Calculated properties

crystal, system, theory, shortest bond from adsorbate C to surface Rh [Å], shortest bond from adsorbate H to surface Rh [Å], C-H bond length within the adsorbate [Å], C-O bond length within the adsorbate [Å], O-H bond length within the adsorbate [Å]
CHOH adsorbed on the (111) face of rhodium with an existing adlayer of 1.3 acac/nm², "1.57 nm² cell, acac: acetylacetonate", rev-vdW-DF2, 2.04, 1.97, 1.16, 1.34, 1.02